PW91 run on GeInSbSe4 [I-4m2, no. 119] finished: average DOS within approximately ±0.2 eV of the Fermi level = 0.197 states/eV per atom
DFT-PBE run on gamma-TiAl [P4/mmm, no. 123] finished: C13 = 84.23 GPa, C33 = 169.7 GPa, C44 = 111.8 GPa
DFT (LDA) run on Ta2WCN2 [Pm] (remark: doubtful) finished: average DOS within approximately ±0.2 eV of the Fermi level = 0.148 states/eV per atom
MACE-MPA-0 (machine-learned potential) run on CoPdSi2 [P2_1/m, no. 11] finished: formation energy from the elements = -0.5 eV per atom